DFT results

According to HSE06 on r2SCAN+rVV10 geometries, a slab model of the tetragonal HfO<sub>2</sub> (001) surface (P42/nmc, free-standing, 6 cation layers) (indexed on a 3.6 × 3.6 × 5.2 Å cell, with 2 NH3 taken up on each face per 25 Å² cell) (remark: this method missed its lab check; it may have no barrier to the lower form; sensitive to the arrangement of H; only metastable; the k-mesh can miss a band edge) has an ionization energy from the bulk VBM averaged over both surfaces of 5.29 eV.

At the HSE06 on r2SCAN+rVV10 geometries level, a free-standing ZrO<sub>2</sub> slab (parent phase: polar orthorhombic Pca21, orientation: (010), cation layers: 6) (polar axis c, with 4 H2O taken up on each face per 27 Å² cell) (remark: this method missed its lab check; some molecules are loosely bound and turn easily; sensitive to the arrangement of H; the k-mesh can miss a band edge) shows a depth of the bulk valence band maximum below the higher of the two surface vacuum levels of 8.57 eV and a bulk-referenced ionization potential on the side with the lower vacuum level of 7.04 eV.

According to one-shot HSE06 on r2SCAN+rVV10 orbitals and geometries, a (10-10)-cut slab of B4 (wurtzite, P63mc) ZnO with 6 cationic layers and vacuum on both sides (2×1 cell, with 1 NH3 taken up on each face per 34 Å² cell) (remark: this method missed its lab check; sensitive to the arrangement of H; the k-mesh can miss a band edge) has a depth of the bulk valence band maximum below the higher of the two surface vacuum levels of 5.15 eV and a bulk-referenced ionization potential on the side with the lower vacuum level of 5.12 eV.

According to r2SCAN+rVV10, a free-standing Hf<sub>0.5</sub>Zr<sub>0.5</sub>O<sub>2</sub> slab (parent phase: polar orthorhombic Pca21, orientation: (100), cation layers: 6) (polar axis c, Hf and Zr in alternate planes, with 1 × (O replaced by 2 Cl) on each face per 26 Å² cell) (remark: the same calculation in HSE06 missed its lab check; the k-mesh can miss a band edge) has an ionization energy from the bulk VBM at the positive polar surface of 9.01 eV and a depth of the bulk valence band maximum below the vacuum level of the negative polar face of 9.32 eV.

At the one-shot HSE06 on r2SCAN+rVV10 orbitals and geometries level, a free-standing (100) film of 7 cation layers cut from body-centred tetragonal (P42/mnm) GaN (indexed on a 5.5 × 5.5 × 3.2 Å cell, bare) (remark: not checked against measurements; the k-mesh can miss a band edge) shows a mean IE of the two faces of 6.39 eV, an electron affinity averaged over both surfaces of 3.29 eV and a calculated band-gap energy (counting any surface states) of 3.10 eV.

At the HSE06 on r2SCAN+rVV10 geometries level, I41/amd TiO<sub>2</sub> (anatase) as a freestanding (101) slab 4 cation layers thick (in-plane lattice relaxed, with areas as cut, bare) (remark: not checked against measurements; the k-mesh can miss a band edge) shows a mean IE of the two faces of 8.47 eV, an electron affinity averaged over both surfaces of 4.53 eV and a calculated band-gap energy (counting any surface states) of 3.94 eV.

At the one-shot HSE06 on r2SCAN+rVV10 orbitals and geometries level, a (11-20)-cut slab of B4 (wurtzite, P63mc) AlN with 16 cationic layers and vacuum on both sides (bare) (remark: not checked against measurements; the k-mesh can miss a band edge) shows a mean IE of the two faces of 6.71 eV, an electron affinity averaged over both surfaces of 2.21 eV and a calculated band-gap energy (counting any surface states) of 4.50 eV.